crystal & symmetry & functional & remark & result \\
\hline
lithium selenide (111) (Fm-3m) covered by niobium nitride (10-10) (P-6m2), coincidence cell 2 & - & r2SCAN+rVV10 & - & shortest distance across 2.14 Å; interface dipole 0.942 eV \\
Na2AlSi3ON5 & P3_1 & HSE06 hybrid DFT & - & calculated band gap 5.33 eV \\
alumina(01-12) (R-3c)/lead telluride (110) (Fm-3m) junction, coincidence cell 3 & - & r2SCAN+rVV10 with HSE06 band edges & - & valence offset (film less substrate) -3.11 eV; conduction offset (film less substrate) 4.70 eV \\
a-Mg2Ta2O7 on top of gallium nitride & - & r2SCAN with hybrid band edges & a learned potential made the glass & hole barrier 1.47 eV \\